Simulation summary

## trigonal ordered Mg$_{0.5}$Zn$_{0.5}$O (No. 156)
DFT (PBE) results
energy of formation: -2.05 eV/atom

## orthorhombic ReMo$_2$WS$_8$ (No. 44)
optB88-vdW results
energy of formation: -0.95 eV/atom